With optB88-vdW//rev-vdW-DF2, we obtain for formation of cyclo[CH(SiCl)CHCHCHCH]* and Cl* from cyclo[CH(SiCl2)CHCHCHCH]* on the CoSi2(110) facet with Co/Si termination (remark: not checked against measurements) a reaction energy (each species adsorbed separately) of 0.22 eV. Calculations on the etch step *WI2 + *I → WI3(g) (the W is an adatom, and takes I from the terrace) on W(110) with 0.9×10¹⁴ cm⁻² I adsorbed on the terrace (1.13 nm² surface cell) with rev-vdW-DF2//r²SCAN+rVV10 (remark: not checked against measurements; other bonds change too) yield a reaction energy (to the adsorbed products, before desorption) of 0.30 eV.